Relaxed structures from a DFT study of randomly placed W atoms on Ti sites in TiSi2 (Fddd); 6.2 per 100 lattice sites, or 19% of the Ti sites

They can include metastable forms, forms that only their symmetry keeps from distorting, and reference structures, such as a clean host or a free molecule. Many lattices were held, and may come from another functional. Learned potentials proposed many of the starting structures, and made any amorphous part.

A periodic cell (140 Si, 57 Ti and 13 W atoms), relaxed in PBEsol with the lattice free:
210
Lattice="-4.7274 -12.235 4.2517 4.7295 4.0724 12.7407 -11.8224 8.1551 4.2431" pbc="T T T"
Si -1.176 -3.357 2.135
W -3.56 -2.034 2.127
Si -1.173 -0.7 2.121
Si -3.543 0.718 2.125
Ti -4.7 -8.156 4.248
Si -2.357 -6.834 4.242
Si -4.716 -5.4 4.25
Ti -7.085 -4.076 4.243
Ti -2.364 -4.085 4.249
Si -4.75 -2.788 4.247
Si -7.076 -1.295 4.242
Si -2.352 -1.298 4.244
Ti -4.73 -0.003 4.241
Si -7.111 1.341 4.248
Si -9.461 2.768 4.244
Si -9.464 5.404 4.243
Si -4.722 -10.917 4.26
Ti -0.003 -0.001 4.258
Si -2.357 1.291 4.255
Si -4.738 2.775 4.251
Ti -7.086 4.078 4.253
Ti -5.901 -10.188 6.39
Si -8.266 -8.86 6.38
Si -3.548 -8.91 6.374
Si -5.895 -7.454 6.357
Si -10.636 -7.444 6.366
Ti -8.26 -6.117 6.375
Ti -3.53 -6.126 6.365
Si -10.647 -4.823 6.364
Si -5.918 -4.83 6.36
Si -1.176 -4.802 6.375
Si -8.251 -3.336 6.354
Si -3.533 -3.346 6.365
Ti -10.633 -2.028 6.362
Ti -5.916 -2.039 6.365
Ti -1.196 -2.047 6.381
Si -12.998 -0.778 6.369
Si -8.3 -0.748 6.359
Si -3.561 -0.715 6.36
Si -5.918 0.737 6.356
Si -1.175 0.699 6.386
Si -10.631 0.752 6.367
Ti -8.28 2.031 6.378
W -3.55 2.036 6.387
Ti 1.181 2.029 6.384
Ti -13.009 2.056 6.367
Si -1.181 3.343 6.362
Si -10.644 3.371 6.363
Si -5.929 3.367 6.38
Si -8.288 4.788 6.37
Si -3.548 4.778 6.373
Ti -10.646 6.115 6.371
Ti -5.898 6.109 6.369
Si -4.72 -9.51 8.512
W -2.357 -8.157 8.495
Ti -7.08 -8.15 8.5
Si -9.452 -6.835 8.487
Si -4.728 -6.833 8.48
Si -11.825 -5.428 8.5
Si -7.089 -5.417 8.491
Si -2.348 -5.404 8.492
Ti -14.176 -4.074 8.498
W -9.437 -4.075 8.49
W -4.732 -4.082 8.49
Ti -0.009 -4.08 8.503
Si -11.822 -2.764 8.482
Si -7.085 -2.753 8.483
Si -2.362 -2.75 8.504
Si -14.184 -1.334 8.505
Si -9.462 -1.336 8.488
Si -4.722 -1.327 8.485
Si -0.003 -1.337 8.496
W -11.806 -0.011 8.49
W -7.097 -0.006 8.485
Ti -2.388 -0.009 8.496
Si -9.458 1.338 8.494
Si -4.742 1.307 8.509
Si -0.016 1.322 8.507
Si -11.816 2.75 8.492
Si -7.095 2.747 8.494
Si 2.359 2.739 8.493
Si -2.36 2.774 8.512
Ti -9.455 4.069 8.499
Ti -4.726 4.071 8.502
W 0.005 4.071 8.485
Si -11.823 5.421 8.5
Si -7.082 5.381 8.498
Si -2.378 5.398 8.488
Si -9.475 6.842 8.494
Si -3.538 -7.375 10.615
Ti -5.89 -6.123 10.608
Ti -1.191 -6.112 10.624
Si -3.546 -4.859 10.614
Si -12.996 -4.801 10.619
Si -8.258 -4.816 10.621
Si -15.358 -3.367 10.625
Si -10.646 -3.347 10.616
Si -5.926 -3.34 10.615
Si -1.17 -3.335 10.62
Ti -12.988 -2.056 10.613
Ti -8.271 -2.044 10.601
Ti -3.556 -2.034 10.611
Ti 1.172 -2.043 10.62
Si -10.618 -0.748 10.62
Si -5.903 -0.747 10.617
Si -1.19 -0.719 10.617
Si -8.288 0.73 10.62
Si -3.552 0.711 10.623
Si 1.165 0.714 10.635
Si -12.996 0.773 10.611
Ti -10.64 2.026 10.616
Ti -5.917 2.04 10.618
Ti -1.186 2.038 10.623
Si 1.192 3.332 10.621
Si -8.271 3.366 10.628
Si -3.547 3.369 10.627
Si -10.654 4.772 10.619
Si -5.902 4.789 10.633
Si -1.191 4.828 10.619
W -8.28 6.112 10.62
Ti -3.542 6.113 10.612
Si -10.652 7.437 10.622
Si -5.904 7.448 10.608
Si -8.278 8.863 10.614
Si -2.36 -6.835 12.744
Si -9.466 -5.411 12.749
Si -4.743 -5.408 12.746
Si 0.008 -5.412 12.748
Ti -11.824 -4.086 12.738
Ti -7.082 -4.097 12.736
W -2.356 -4.096 12.739
Si -14.18 -2.763 12.741
Si -9.441 -2.767 12.737
Si -4.728 -2.758 12.734
Si 0.004 -2.738 12.739
Si -11.812 -1.333 12.732
Si -7.102 -1.333 12.737
Si -2.37 -1.336 12.735
Ti -9.456 -0.005 12.739
Ti -4.719 -0.012 12.738
Si -11.809 1.318 12.745
Si -7.085 1.32 12.741
Si -2.35 1.296 12.745
Si 2.373 1.298 12.748
Si -9.447 2.756 12.746
Si -4.747 2.775 12.749
Si -0.022 2.774 12.741
Ti -2.367 4.064 12.742
Ti 2.356 4.069 12.74
Si -9.483 5.37 12.744
Si -4.727 5.415 12.741
Si 0.009 5.407 12.737
Si -7.083 6.847 12.742
Si -2.365 6.825 12.746
Ti -9.47 8.165 12.737
Ti -4.739 8.154 12.732
Si -7.095 9.474 12.746
Ti -0.008 -0.013 12.752
Ti -7.099 4.071 12.751
Si -1.192 -7.414 14.881
Ti -3.533 -6.118 14.865
Si -5.908 -4.793 14.878
Si -1.158 -4.818 14.881
Si -8.266 -3.378 14.862
Si -3.55 -3.35 14.866
Si 1.173 -3.341 14.867
Ti -10.659 -2.043 14.859
Ti -5.898 -2.048 14.855
Ti -1.174 -2.037 14.854
Si -13.012 -0.782 14.86
Si -8.282 -0.725 14.86
Si -3.541 -0.727 14.868
Si 1.193 -0.71 14.865
Si -10.625 0.732 14.864
Si -5.92 0.69 14.852
Si -1.186 0.698 14.866
Ti -8.281 2.028 14.872
W -3.54 2.035 14.864
Si -10.657 3.332 14.858
Si -5.921 3.371 14.871
Si -1.185 3.376 14.861
Si -8.268 4.824 14.868
Si -3.557 4.79 14.861
Ti -5.921 6.105 14.868
Ti -1.179 6.104 14.872
Si -8.289 7.442 14.856
Si -3.551 7.465 14.864
Si -5.918 8.866 14.871
Ti -8.288 10.206 14.858
Si -2.352 -5.405 17
Ti -4.709 -4.089 16.99
Si -7.087 -2.757 16.985
Si -2.344 -2.763 16.98
Si -9.448 -1.353 16.978
Si -4.713 -1.339 16.991
W -11.838 0.007 16.984
Ti -7.091 0.004 16.978
Si -9.446 1.319 16.993
Si -4.742 1.274 16.977
Si -7.074 2.741 16.979
W -9.466 4.069 16.992
Ti -4.73 4.071 16.988
Si -7.092 5.416 16.995
Si -9.465 6.836 16.976
Ti -7.114 8.152 16.992
Si -7.1 10.898 16.983
Ti -8.273 -2.029 19.111
Si -10.628 -0.742 19.111
Si -8.271 0.699 19.108
Ti -10.634 2.045 19.116

A periodic cell (140 Si, 57 Ti and 13 W atoms), relaxed in PBEsol with the lattice free:
210
Lattice="-11.8223 -4.0752 -0.002 2.3694 -12.2359 8.4941 -2.3654 8.1595 12.7431" pbc="T T T"
Ti -10.637 -6.115 2.119
Si -8.254 -4.817 2.105
Si -5.911 -3.378 2.112
Si -1.194 -3.373 2.111
Si -10.655 -3.323 2.118
Ti -8.281 -2.024 2.113
Ti -3.544 -2.031 2.125
Si -5.908 -0.704 2.129
Si -1.18 -0.701 2.135
Si -7.08 -6.865 4.243
Si -2.381 -6.826 4.232
Si -9.473 -5.379 4.235
Si -4.729 -5.404 4.232
Si 0.006 -5.411 4.239
Ti -7.106 -4.07 4.241
Ti -2.352 -4.08 4.245
Si -4.72 -2.752 4.242
Si 0.011 -2.779 4.234
Si -9.445 -2.742 4.237
Si -11.838 -1.335 4.244
Si -7.072 -1.335 4.244
Si -2.363 1.33 4.241
Ti -9.453 -8.158 4.267
Ti -4.738 -8.161 4.261
Ti -11.818 -4.081 4.256
Si -2.385 -1.298 4.258
Ti -4.735 0 4.258
Si -8.282 -11.534 6.356
Ti -10.631 -10.177 6.37
W -5.918 -10.2 6.368
Ti -1.185 -10.189 6.379
Si -8.278 -8.893 6.369
Si -3.53 -8.855 6.364
Si 1.192 -8.89 6.373
Si -10.635 -7.412 6.352
Si -5.897 -7.409 6.376
Si -1.193 -7.417 6.363
W -8.289 -6.111 6.376
Ti -3.546 -6.116 6.368
Si -10.631 -4.772 6.37
Si -5.899 -4.773 6.354
Si -1.193 -4.826 6.376
Si -8.267 -3.354 6.378
Si -3.548 -3.38 6.358
Ti -10.635 -2.043 6.365
Ti -5.903 -2.044 6.366
W -1.153 -2.033 6.368
Si -8.255 -0.734 6.372
Si -3.551 -0.7 6.388
Si -10.643 0.731 6.389
Si -5.906 0.709 6.381
Si -1.189 0.711 6.371
Ti -3.542 2.034 6.362
Si -1.182 3.374 6.372
Si -9.47 -14.975 8.486
Si -7.088 -13.57 8.478
Si -2.363 -13.572 8.495
Ti -9.448 -12.215 8.485
Ti -4.74 -12.245 8.5
Ti 0.002 -12.231 8.507
Si -7.097 -10.938 8.497
Si -2.354 -10.94 8.508
Si -9.447 -9.501 8.493
Si -0.013 -9.49 8.497
Si -4.723 -9.423 8.481
W -7.103 -8.154 8.516
Ti -2.378 -8.156 8.494
Si -9.455 -6.868 8.493
Si -4.718 -6.818 8.501
Si 0.002 -6.828 8.48
Si -7.073 -5.367 8.488
Si -2.37 -5.407 8.498
Si -11.813 -5.315 8.496
Ti -9.461 -4.085 8.493
Ti -4.717 -4.09 8.487
W 0.032 -4.093 8.486
Si -2.377 -2.767 8.48
Si -11.823 -2.745 8.504
Si -7.082 -2.742 8.496
Si -9.461 -1.329 8.496
Si -4.726 -1.336 8.502
Ti -11.832 -0.003 8.495
Ti -7.091 0 8.494
Ti -2.34 -0.001 8.503
Si -9.448 1.335 8.5
Si -4.724 1.339 8.496
Si -7.096 2.747 8.493
Si -2.373 2.754 8.497
Ti -4.722 4.09 8.493
Si -8.29 -12.985 10.613
Si -5.908 -11.498 10.615
Si -1.17 -11.528 10.635
Ti -8.264 -10.175 10.614
W -3.574 -10.194 10.616
Ti 1.185 -10.187 10.611
Si -10.616 -8.899 10.62
Si -5.909 -8.9 10.635
Si -1.179 -8.859 10.611
Si 1.181 -7.457 10.615
Si -8.275 -7.401 10.639
Si -3.549 -7.443 10.627
W -10.624 -6.122 10.605
Ti -5.917 -6.127 10.618
Ti -1.168 -6.12 10.607
Si -8.262 -4.768 10.612
Si -3.545 -4.776 10.631
Si -5.889 -3.359 10.62
Si -10.627 -3.321 10.621
Si -1.185 -3.335 10.604
Ti -8.28 -2.051 10.615
Ti -3.511 -2.035 10.614
Si -10.636 -0.707 10.617
Si -5.899 -0.698 10.621
Si -1.196 -0.73 10.629
Si -12.993 0.714 10.617
Si -8.272 0.697 10.623
Si -3.55 0.709 10.613
Ti -10.655 2.038 10.612
Ti -5.909 2.047 10.613
Ti -1.18 2.048 10.627
Si -8.282 3.377 10.61
Si -3.55 3.379 10.62
Si -5.929 4.784 10.608
W -3.537 6.136 10.621
W -7.094 -12.228 12.743
Si -9.451 -10.943 12.728
Si -7.103 -9.493 12.749
Si -2.349 -9.458 12.74
Ti -9.457 -8.163 12.737
Ti -4.733 -8.157 12.746
Ti 0.006 -8.162 12.736
Si -2.364 -6.822 12.744
Si -9.435 -5.368 12.735
Si -0.013 -5.382 12.745
W -11.816 -4.077 12.746
Ti -7.096 -4.077 12.737
Ti -2.33 -4.078 12.742
Si 0.011 -2.801 12.736
Si -4.722 -2.747 12.738
Si -11.822 -1.335 12.746
Si -7.079 -1.328 12.737
Ti -9.466 0.003 12.749
Ti -4.714 0.01 12.746
Si -11.826 1.347 12.742
Si -7.091 1.333 12.741
Si -2.378 1.337 12.737
Si -9.445 2.735 12.723
Si -4.733 2.756 12.743
W -11.841 4.08 12.733
Ti -7.099 4.085 12.734
Ti -2.363 4.085 12.742
Si -9.451 5.408 12.743
Si -4.753 5.38 12.736
Si -4.724 -10.934 12.766
Si -7.071 -6.809 12.757
Si -4.722 -5.401 12.754
Si -9.443 -2.731 12.752
Si -2.36 -1.339 12.757
Si -2.368 6.855 12.759
W -10.628 -10.201 14.857
Ti -5.916 -10.192 14.862
Si -8.257 -8.859 14.863
Si -3.556 -8.864 14.87
Si -1.19 -7.452 14.856
Si -10.632 -7.448 14.861
Si -5.903 -7.437 14.882
Ti -8.29 -6.127 14.852
Ti -3.535 -6.12 14.872
Si -10.63 -4.817 14.863
Si -5.906 -4.779 14.867
Si -1.185 -4.793 14.879
Si -8.277 -3.37 14.865
Si -3.544 -3.367 14.863
Ti -1.17 -2.051 14.864
Ti -10.648 -2.047 14.863
Ti -5.904 -2.029 14.869
Si -12.997 -0.711 14.869
Si -8.258 -0.7 14.862
Si -3.557 -0.739 14.868
Si -10.652 0.721 14.877
Si -5.914 0.71 14.863
Si -1.186 0.786 14.861
Ti -3.537 2.034 14.863
Ti -8.284 2.053 14.858
Si -5.913 3.371 14.856
Si -9.442 -9.454 16.985
Ti -7.102 -8.159 16.991
Si 0.006 -6.9 16.987
Si -9.46 -6.831 16.987
Si -4.727 -6.809 16.994
Si -11.826 -5.402 16.976
Si -7.095 -5.408 16.976
Si -2.377 -5.382 16.998
Ti -9.461 -4.062 16.986
Ti -4.725 -4.066 17.006
Ti -0.003 -4.061 16.991
Si -7.08 -2.783 16.988
Si -11.805 -2.742 16.985
Si -2.368 -2.748 16.992
Si -9.462 -1.277 16.977
Si -4.74 -1.34 16.996
W -2.357 0 16.991
Si -10.654 -8.878 19.095
Si -8.261 -7.417 19.111
Ti -10.647 -6.104 19.098
Ti -5.918 -6.107 19.117
Si -8.274 -4.791 19.095
Si -3.555 -4.783 19.13
Si -5.914 -3.373 19.126
Si -1.191 -3.36 19.119

A periodic cell (140 Si, 57 Ti and 13 W atoms), relaxed in PBEsol with the lattice free:
210
Lattice="-11.8187 -0.0002 -4.2498 -2.3618 -12.2342 8.4937 -2.3624 8.1602 12.7463" pbc="T T T"
W -10.635 -2.034 -2.117
Si -8.261 -0.704 -2.129
Si -10.625 0.707 -2.132
Si -11.833 -5.374 -0.003
Ti -9.467 -4.078 0.002
Si -11.816 -2.823 -0.001
Si -7.087 -2.733 -0.001
Si -9.437 -1.292 -0.003
Si -4.722 -1.323 0.006
Ti -11.811 0.007 -0.001
Ti -7.086 0.006 -0.009
Ti -2.353 -0.007 0.008
Si -9.447 1.325 -0.008
Si -13.01 -7.454 2.103
W -10.64 -6.108 2.129
Si -13.002 -4.787 2.132
Si -8.251 -4.784 2.116
Si -10.621 -3.365 2.126
Si -5.903 -3.355 2.122
W -12.993 -2.042 2.129
Ti -8.282 -2.044 2.115
Ti -3.532 -2.041 2.127
Si -10.633 -0.702 2.112
Si -5.907 -0.706 2.122
Si -1.176 -0.704 2.136
Si -13.008 0.712 2.12
Si -8.263 0.706 2.118
Si -3.536 0.716 2.126
Ti -10.644 2.038 2.12
Ti -5.906 2.056 2.133
Si -13.008 3.34 2.114
Si -11.815 -9.483 4.234
Si -11.816 -6.903 4.24
Si -4.731 -5.411 4.245
Si -9.455 -5.339 4.245
Ti -7.105 -4.086 4.246
Si -9.456 -2.739 4.248
Si -4.726 -2.744 4.241
Si -7.084 -1.33 4.233
Ti -9.475 0.011 4.237
Ti -4.714 -0.004 4.247
Si -11.809 1.29 4.247
Si -7.088 1.32 4.249
Si -2.354 1.324 4.243
Si -9.445 2.739 4.241
W -11.812 4.1 4.239
Ti -9.453 -8.163 4.262
Si -7.08 -6.856 4.254
Ti -11.819 -4.072 4.255
Ti -2.348 -4.077 4.253
Si -11.813 -1.292 4.251
Si -2.368 -1.303 4.254
Si -4.712 2.74 4.259
Ti -7.102 4.088 4.257
Si -8.265 -11.537 6.363
Ti -10.624 -10.185 6.359
W -5.907 -10.19 6.379
Si -13 -8.865 6.356
Si -8.269 -8.872 6.385
Si -3.535 -8.868 6.36
Si -10.639 -7.448 6.367
Si -5.9 -7.45 6.383
W -12.982 -6.112 6.364
W -8.289 -6.116 6.379
Ti -3.544 -6.122 6.365
Si -10.636 -4.785 6.366
Si -5.902 -4.779 6.362
Si -13.013 -3.36 6.368
Si -8.274 -3.354 6.369
Si -3.559 -3.367 6.363
Ti -10.649 -2.047 6.374
Ti -5.914 -2.038 6.366
Si -13.008 -0.699 6.372
Si -8.27 -0.701 6.353
Si -3.556 -0.714 6.372
Si -10.632 0.711 6.376
Si -5.914 0.711 6.356
W -13.017 2.043 6.364
Ti -8.277 2.046 6.373
Ti -3.535 2.038 6.387
Si -10.619 3.339 6.37
Si -5.909 3.335 6.375
Si -13.006 4.828 6.374
Si -8.271 4.793 6.383
Ti -10.636 6.125 6.378
Si -7.097 -10.937 8.505
Si -2.354 -10.903 8.485
Si -14.164 -9.477 8.484
Si -9.448 -9.495 8.499
Si -4.707 -9.463 8.5
Ti -11.806 -8.158 8.487
Ti -2.354 -8.15 8.481
Ti -7.095 -8.145 8.511
Si -14.194 -6.858 8.484
Si -9.457 -6.905 8.504
Si -4.726 -6.816 8.501
Si -7.084 -5.376 8.49
Si -2.375 -5.38 8.498
Si -11.819 -5.329 8.491
Ti -14.17 -4.073 8.501
Ti -9.463 -4.081 8.485
Ti -4.732 -4.078 8.495
Si -7.086 -2.783 8.489
Si -2.384 -2.779 8.498
Si -11.827 -2.748 8.497
Si -14.194 -1.329 8.503
Si -9.47 -1.288 8.481
Si -4.736 -1.347 8.485
Ti -11.826 -0.001 8.495
Ti -7.095 0.001 8.49
Ti -2.369 0.011 8.498
Si -14.206 1.29 8.496
Si -9.457 1.326 8.495
Si -4.724 1.299 8.489
Si -11.815 2.781 8.494
Si -7.118 2.773 8.497
Si -2.369 2.769 8.485
Ti -14.175 4.074 8.489
Ti -9.458 4.071 8.499
W -4.708 4.074 8.498
Si -11.803 5.365 8.508
Si -7.094 5.406 8.491
Si -2.359 5.423 8.492
Si -9.461 6.822 8.503
Si -14.183 6.866 8.506
Ti -3.527 -10.196 10.614
Si -10.637 -8.867 10.622
Si -5.901 -8.873 10.626
Si -8.261 -7.457 10.638
Si -12.981 -7.414 10.598
Si -3.551 -7.449 10.607
W -10.649 -6.118 10.616
Ti -5.918 -6.11 10.623
Si -13.029 -4.81 10.624
Si -8.276 -4.774 10.605
Si -3.554 -4.782 10.629
Si -5.9 -3.366 10.625
Si -10.643 -3.329 10.611
Ti -12.992 -2.034 10.622
W -8.292 -2.044 10.612
Ti -3.555 -2.024 10.619
Si -10.65 -0.703 10.627
Si -5.912 -0.713 10.612
Si -13.005 0.718 10.619
Si -8.287 0.705 10.62
Si -3.555 0.702 10.622
Ti -10.636 2.041 10.626
W -5.903 2.034 10.618
Si -13.003 3.371 10.623
Si -8.279 3.384 10.624
Si -3.534 3.359 10.631
Si -10.621 4.794 10.628
Si -5.918 4.819 10.613
Ti -8.258 6.115 10.616
Ti -3.531 6.109 10.621
Si -5.896 7.456 10.632
Ti -4.712 -8.153 12.74
Si -7.088 -6.832 12.748
Si -14.178 -5.408 12.75
Si -9.43 -5.371 12.735
Si -4.721 -5.407 12.748
W -11.806 -4.074 12.743
Ti -7.11 -4.082 12.734
Si -14.191 -2.735 12.732
Si -4.732 -2.742 12.748
Si -11.817 -1.324 12.744
Si -7.078 -1.293 12.74
Ti -14.173 -0.007 12.736
Ti -4.743 0.005 12.726
Si -9.452 2.748 12.748
Ti -7.081 4.079 12.736
Si -11.814 -6.852 12.753
Si -9.457 -2.765 12.758
Ti -9.456 0.006 12.752
Si -11.805 1.311 12.752
Si -7.115 1.291 12.751
Si -4.722 2.779 12.752
Si -4.717 5.412 12.75
Si -5.88 -7.408 14.859
Ti -8.269 -6.122 14.864
Ti -3.522 -6.116 14.875
Si -15.343 -4.781 14.876
Si -10.626 -4.822 14.872
Si -5.909 -4.782 14.866
Si -8.274 -3.36 14.87
Si -3.555 -3.361 14.871
Si -13.004 -3.327 14.862
Ti -15.356 -2.034 14.851
Ti -10.639 -2.034 14.867
Ti -5.917 -2.042 14.867
Si -12.992 -0.701 14.873
Si -8.268 -0.711 14.873
Si -3.557 -0.706 14.857
Si -10.635 0.725 14.887
Si -5.902 0.723 14.861
Ti -3.539 2.05 14.861
Ti -8.28 2.054 14.872
Si -5.922 3.368 14.875
Si -3.556 4.798 14.868
Si -7.09 -5.403 16.988
Ti -14.169 -4.081 16.986
Ti -9.441 -4.083 16.99
Ti -4.719 -4.088 17.001
Si -11.797 -2.751 16.988
Si -7.071 -2.775 17.001
Si -9.464 -1.293 16.999
Si -4.736 -1.331 16.984
Ti -7.101 0.004 16.998
Si -4.724 1.338 16.979
Si -5.892 -3.371 19.123
